formula	case	functional	remark	result
aqueous-phase Ga–O bond scission by HF2⁻ in the gallium silicate model cluster [Ga(OH)3-OSi(OH)3]⁻	plus 3 explicit H2O, etchant conc. 1 M, route beginning with attachment of the incoming group to the metal	LC-ωPBE-D3(BJ)/SMD//B3LYP-D4	this method missed its lab check; continuum solvation is poor at so high a charge; includes the metal's uptake of water; the metal may hold too few waters; forms with a further bridge, which can be much lower, were left out	free energy at 25 °C of the third activated complex (cleavage of the Ga-O bond) with the separated reactants taken as zero 36.5 kJ mol⁻¹
breaking of the Ga-P bond in a cluster model of GaP, Ga(OH)2(H2O)-PH2, on reaction with H3PO4 in the aqueous phase	plus 2 explicit H2O, etchant conc. 1 M, route beginning with attachment of the incoming group to the metal	PBE0-D3(BJ)/SMD//B3LYP-D4	this method missed its lab check; in ωB97M-V/SMD it lies below a neighboring minimum, so is no barrier from that side; includes the metal's uptake of water; the metal may hold too few waters	free energy at 25 °C of the third activated complex (cleavage of the Ga-P bond) with the separated reactants taken as zero -22.1 kJ mol⁻¹
breaking of the Ga-Sb bond in a cluster model of GaSb, Ga(OH)2(H2O)-SbH2, on reaction with H3PO4 in the aqueous phase	plus 3 explicit H2O, etchant conc. 1 M, route beginning with attachment of the incoming group to the metal	r²SCAN-D4/SMD//B3LYP-D4	this method missed its lab check; in ωB97M-V/SMD it lies below a neighboring minimum, so is no barrier from that side; the vibrations don't confirm a saddle; includes the metal's uptake of water; the metal may hold too few waters	free energy at 25 °C of the third activated complex (cleavage of the Ga-Sb bond) with the separated reactants taken as zero 5.8 kJ mol⁻¹
the aqueous cleavage of the Si-N bond of Si(NHSiH3)F2-NHSiH3 (a cluster model of silicon nitride) by water (helped by NH3)	3 further explicit waters, etchant at 1 mol/L, associative path	PBE0-D3(BJ)/SMD//B3LYP-D4	this method missed its lab check; in ωB97M-V/SMD it lies below a neighboring minimum, so is no barrier from that side	G(TS3, H transfer) − G(isolated reactants) at 25 °C 5.9 kJ mol⁻¹; fourth transition-state free energy with respect to infinitely separated reactants (silicon–nitrogen bond cleavage, 25 °C) 13.9 kJ mol⁻¹